BaLaInSe4 [#11] by r²SCAN+rVV10 → CBM effective mass 0.54 m_e
Rb2V3Cl8 [#12] by r²SCAN+U+rVV10 → CBM effective mass 4.30 m_e
C7H14NNaO9P2 [P-1] by r²SCAN+rVV10 → CBM effective mass 15.00 m_e
Cs4NaHf3H2F19 [#11] by r2SCAN → CBM effective mass 5.10 m_e